Simulation summary

compound; symmetry; method; remark; result
PbLuCuSe2S; Pnma; HSE06 hybrid DFT; -; V/N 23.0 Å3/atom
ferberite (iron tungstate); P2/c; r2SCAN meta-GGA; -; magnetic energy difference ΔE = E_other − EFM (lowest-energy other order) -18 meV per magnetic atom
Nd2PdPtO5; P41; r2SCAN meta-GGA; 4f moments left out; net magnetization 0.00 Bohr magnetons per atom
Ba6O5; P4/mmm; r2SCAN+rVV10; -; net magnetization 0.00 Bohr magnetons per atom